First-principles data

Crystal  System  Method  Remark  E_vac − E_VBM [eV]
Ga2SeS  sheet, -1% uniaxial strain along a shortest lattice vector  revTPSS  doubtful  6.02
SnBi₂Te₄  2D sheet  r2SCAN  -  5.26
ZnO (zinc oxide)  2D sheet, +0.75% biaxial strain in its plane  HSE06@PBE  -  5.64
ordered ZrS₁.₅Se₀.₅  2D sheet, -0.8% biaxial strain in its plane  r2SCAN  -  7.00
GeP (germanium phosphide)  2D sheet  WC  -  5.63
PbSn3O4  sheet  PBE+D3  doubtful  4.91
GeBiSbTe4  sheet, +2% biaxial strain in its plane  HSE06  doubtful  5.10
BiSnSbS₄  2D sheet  WC  doubtful  5.84
Hf₂TiS₆  2D sheet  PBEsol  -  6.10
ScBiSb₂Te₆  2D sheet, +1.5% biaxial strain in its plane  PBE  doubtful  4.89
HfSn2SSe5  sheet, -1.5% biaxial strain in its plane  PBEsol  -  5.75
ZrPtS2Se2  sheet, +3% uniaxial strain along a shortest lattice vector  HSE06@PBE  doubtful  6.28
ordered In₀.₅Ga₀.₅Te  2D sheet  r²SCAN+D3(BJ)  doubtful  5.66
AuBr (gold(I) bromide)  2D sheet  PBE0@PBE  -  6.45
Sb₂Ge₃O₉  2D sheet, +1.5% uniaxial strain in its plane, at right angles to a shortest lattice vector  LAK  -  6.67
GeSb₂Te₄ (GST124)  2D sheet  MS2  doubtful  5.08
Sn3ZnO4  sheet, +3% biaxial strain in its plane  PBEsol  doubtful  5.20
WMoS4  sheet, +1% uniaxial strain in its plane, at right angles to a shortest lattice vector  PBEsol  -  5.88
InTe  sheet  r²SCAN+rVV10  -  5.70
ZrSe₂ (zirconium diselenide)  2D sheet  r2SCAN  -  6.02
ordered Bi₂S₁.₅Te₁.₅  2D sheet, +2.4% biaxial strain in its plane  PBEsol  -  5.67
P₂SeS₂  2D sheet  PBE  -  5.89
BiSbI₆  2D sheet, +0.8% biaxial strain in its plane  HSE06  -  6.69
ordered GaTe₀.₅Se₀.₅  2D sheet  PBEsol  doubtful  5.43